Computed values

[our DFT code (PBE-D3)] Me3GeNMe2 at 130 °C: energy of the transition state on the oxide = 0.00 eV, ΔEr on the oxide surface = -0.55 eV, log₁₀(selectivity for oxide) = 9.36, decimal logarithm of the fractional coverage on the more slowly coated surface = -8.87
[PySCF (B3LYP, small basis)] BDMAS (bis(dimethylamino)silane) at 250 °C: energy of the transition state on the oxide = 0.39 eV, ΔEr on the oxide surface = -0.64 eV, log₁₀(selectivity for oxide) = 6.46, decimal logarithm of the fractional coverage on the more slowly coated surface = -5.98
[B3LYP-D3(BJ)] BMe2(SMe), 200 °C: energy of the transition state on the oxide = 0.42 eV, ΔEr on the oxide surface = -0.55 eV
[B3LYP-D3(BJ)] SnEt3(NEt2), 300 °C: energy of the transition state on the oxide = -0.58 eV, ΔEr on the oxide surface = -0.77 eV
[B3LYP-D3(BJ)] SiEt3(OMe), 120 °C: energy of the transition state on the oxide = 0.97 eV, ΔEr on the oxide surface = -0.34 eV
[B3LYP-D3(BJ)] SiMe3(NHMe), 180 °C: energy of the transition state on the oxide = 0.40 eV, ΔEr on the oxide surface = -0.82 eV
[B3LYP-D3(BJ)] SiMe(NMe2)3, 260 °C: energy of the transition state on the oxide = 0.36 eV, ΔEr on the oxide surface = -0.87 eV
[our DFT code (PBE-D3)] SiMe(C(F)(F)C(F)(F)F)2(N(C)C(C)(C)C), 100 °C: energy of the transition state on the oxide = 0.23 eV, ΔEr on the oxide surface = -0.78 eV, log₁₀(selectivity for oxide) = 8.53
[B3LYP-D3(BJ)] GeCl3(N(CC(F)(F)F)CC(F)(F)F) at 100 °C: energy of the transition state on the oxide = 0.47 eV, ΔEr on the oxide surface = -0.42 eV
[PySCF (B3LYP, small basis)] SiHMe(NMe2)2, 100 °C: energy of the transition state on the oxide = 0.38 eV, ΔEr on the oxide surface = -0.69 eV, log₁₀ of the exposure needed for conformal coating of the hole (Pa·s) = 8.51, decimal logarithm of the fractional coverage on the more slowly coated surface = -11.1
[B3LYP-D3(BJ)] GeMe(tBu)(NMe2)2, 120 °C: energy of the transition state on the oxide = 0.04 eV, ΔEr on the oxide surface = -0.69 eV
[our DFT code (PBE-D3)] chloro(methyl)(trifluoromethyl)borane at 100 °C: energy of the transition state on the oxide = -0.03 eV, ΔEr on the oxide surface = -0.50 eV, log₁₀(selectivity for oxide) = -3.06
[our DFT code (PBE-D3)] B(tBu)(SMe)2, 280 °C: energy of the transition state on the oxide = 0.28 eV, ΔEr on the oxide surface = -0.53 eV, log₁₀(selectivity for oxide) = 1.00, log₁₀ of the exposure needed for conformal coating of the hole (Pa·s) = 5.10
[B3LYP-D3(BJ)] GeHMe2(N1CCCC1), 210 °C: energy of the transition state on the oxide = -0.07 eV, ΔEr on the oxide surface = -0.49 eV
[B3LYP-D3(BJ)] Si(NHEt)4, 300 °C: energy of the transition state on the oxide = 0.06 eV, ΔEr on the oxide surface = -0.79 eV
[B3LYP-D3(BJ)] SiEt3(SMe), 300 °C: energy of the transition state on the oxide = 1.10 eV, ΔEr on the oxide surface = -0.80 eV
[B3LYP-D3(BJ)] BCl3 at 120 °C: energy of the transition state on the oxide = 0.34 eV, ΔEr on the oxide surface = -0.72 eV
[B3LYP-D3(BJ)] trifluoro(methylamino)silane at 230 °C: energy of the transition state on the oxide = 0.50 eV, ΔEr on the oxide surface = -0.60 eV
[B3LYP-D3(BJ)] SiH2Cl2, 200 °C: energy of the transition state on the oxide = 0.45 eV, ΔEr on the oxide surface = -0.41 eV
[B3LYP-D3(BJ)] N,N,1,1-tetramethylgermanamine (350 °C): energy of the transition state on the oxide = -0.08 eV, ΔEr on the oxide surface = -0.58 eV
[B3LYP-D3(BJ)] SiMeCl2(NMe2), 400 °C: energy of the transition state on the oxide = 0.27 eV, ΔEr on the oxide surface = -0.64 eV
[B3LYP-D3(BJ)] MeSi(NMe2)3 at 140 °C: energy of the transition state on the oxide = 0.36 eV, ΔEr on the oxide surface = -0.87 eV